DFT results

When the reaction Rh(C2H4)2(acac)* → Rh(CH3C(O)CHC(CH2)O)(C2H4)2* + H* on Rh(111) precovered with 7.6 CO per nm² (1.57 nm² cell, acac: acetylacetonate) is calculated with harmonic transition-state theory on optB88-vdW//rev-vdW-DF2 (remark: the same calculation in rev-vdW-DF2 missed its lab check on clean surfaces' barriers; any barrier to entering the layer is left out; may be too fast, as any rise to the separated fragments isn't counted), the log10 of the reactive sticking coefficient at 300 °C, neglecting site blocking by the layer is 0.0.

We ran harmonic transition-state theory on optB88-vdW//rev-vdW-DF2 on the elementary step (CH3)2NNH2* → N(CH3)2* + NH2* over Ru(0001) in the presence of 9.8 preadsorbed CO species per nm² (1.02 nm² cell) (remark: the same calculation in rev-vdW-DF2 missed its lab check on clean surfaces' barriers; the layer rearranges into a higher form than its reference, and a lower one may exist; any barrier to entering the layer is left out; may be too fast, as any rise to the separated fragments isn't counted) and found that its log10 of the reactive sticking coefficient at 300 °C, neglecting site blocking by the layer is -1.9.

When CO(ads) → C(ads) + O(ads) on Mo(110) covered with 6.2 Br atoms nm⁻² (1.12 nm² cell) is calculated with harmonic transition-state theory on r²SCAN+rVV10//rev-vdW-DF2 (remark: the same calculation in rev-vdW-DF2 missed its lab check on clean surfaces' barriers; the barrier may be too high, as the path starts above the reactants' lowest state; any barrier to entering the layer is left out), the log10 of the reactive sticking coefficient at 300 °C, neglecting site blocking by the layer is 0.0.

We ran harmonic transition-state theory on optB88-vdW//rev-vdW-DF2 on the reaction IrCl(CO)3* → Ir(CO)3* + Cl* on Ir(111) precovered with 5.8 CH3 per nm² (1.03 nm² cell) (remark: the same calculation in rev-vdW-DF2 missed its lab check on clean surfaces' barriers; no saddle, as the path falls straight to the products; may be too fast, as any rise to the separated fragments isn't counted) and found that its log10 of the reactive sticking coefficient at 300 °C, neglecting site blocking by the layer is 0.0.

When AlH(CH3)2* dissociating into Al(CH3)2* and H* on Al/Ni-terminated NiAl (110) precovered with 2.4 1-dimethylamino-2-propoxide per square nanometre (1.64 nm² cell, dmap: 1-dimethylamino-2-propoxide) is calculated with harmonic transition-state theory on rev-vdW-DF2 (remark: this method missed its lab check on clean surfaces' barriers; the layer has a lower arrangement that the search missed; any barrier to entering the layer is left out; only an estimate, as no saddle converged), the log10 of the reactive sticking coefficient at 300 °C, neglecting site blocking by the layer is 0.0.